First-principles data

* TiTe5 (Cmmm): DFT (PBEsol) magnetization M 0.15 μ_B/atom
* intermetallic Fe₃Al (I4/mmm, #139): vdW-DF-cx magnetization M 1.44 μ_B/atom; vs measured: Fe3Al (Fm-3m): saturation moment per atom = 1.3 μB